r2SCAN+rVV10 predicts that a short-circuited Mo(110)/ZrO<sub>2</sub>(001)/Mo(110) capacitor with a polar Pca2_1 film (8 cation planes thick, bcc Mo strained to fit the film, abrupt single-domain model, polarization counted from cubic fluorite, with 1/2 O removed for each outermost cation at its top interface, polarized toward the top interface) (remark: not checked against measurements; includes any change in the interface's reconstruction) has a formation energy of the O-deficient interface from the stoichiometric one, referenced to O<sub>2</sub> at 0 K without correction of 4.66 eV per O removed. LDA on r2SCAN+rVV10 geometries predicts that a shorted metal-ferroelectric-metal structure of Pca2_1 Hf<sub>0.5</sub>Zr<sub>0.5</sub>O<sub>2</sub>(001) with Ta-terminated TaN(111) as top and bottom electrodes (8 cation planes thick, ordered alloy, rock-salt TaN strained to fit the film, abrupt single-domain model, polarization counted from cubic fluorite, with 1 O removed for each outermost cation at its top interface, polarized toward the top interface) (remark: not checked against measurements; an electrode reconstructed; an electrode reconstructed in the reference capacitor; includes any change in the interface's reconstruction) has a formation energy of the O-deficient interface from the stoichiometric one, referenced to O<sub>2</sub> at 0 K without correction of 5.30 eV per O removed.